First-principles data

Compound & Case & Method & Remark & Magnitude of the energy change of the defect from one domain to the other [eV] \\
\hline
Sr-for-Hf substitution at a (011)-plane 90° domain wall with head-to-tail polarization in the Pca2_1 phase of HfO$_2$ & a twin that exchanges b and c, by the operation (a,c,b), charge -2, defect at (0, 0, 0) of the non-polar parent's cell, one defect per 74 Å² of wall & LDA on r2SCAN+rVV10 geometries & not checked against measurements; the periodic cell distorts the wall's potential step; uncorrected for its images' field, which can attract the wall & 0.000 \\
substitutional gadolinium at the Zr site in the 180° polarization domain wall lying on (100) in Pca2_1 ZrO$_2$ & with the tetragonal pattern kept and the polar layers in register, charge -1, defect at (0, 0, 0) of the non-polar parent's cell, one defect per 51 Å² of wall & r2SCAN on r2SCAN+rVV10 geometries & not checked against measurements; uncorrected for its images' field, which can attract the wall & 0.004 \\